Calculated properties

crystal  space group  theory  result
Sn4Au6Ba  No. 174  r²SCAN  real part of the dielectric function at 633 nm -12; imaginary relative permittivity (2nk) at 633 nm 19
HfPTe  No. 71  r²SCAN  hafnium electric field gradient (V_zz) 12.1 ×10²¹ V/m²; EFG asymmetry parameter η at the Hf site 0.93; unsigned quadrupole coupling constant (QCC) of Hf 988 MHz; position of the highest-frequency peak in the hafnium NQR spectrum 192 MHz; phosphorus electric field gradient (V_zz) 8.02 ×10²¹ V/m²; EFG asymmetry parameter η at the P site 0.21
La2(HPO3)3·H2O  No. 15  r2SCAN shifted to the HSE06 gap  refractive index in the long-wavelength limit 1.66; high-frequency dielectric constant 2.74; n(589 nm) 1.67; double refraction at long wavelengths 0.019; Δn(589 nm) 0.020; ν_d 69
HfSc3GeSi7  No. 25  r²SCAN  unscreened free-carrier plasma energy ħω_p 4.58 eV; lowest principal unscreened plasma frequency 2.75 eV; position of the lowest plasmon resonance 17.52 eV; solar energy absorption of an opaque layer 42 %; visible light transmittance of a 10 nm film 22 %; width of the hyperbolic region 0.00 eV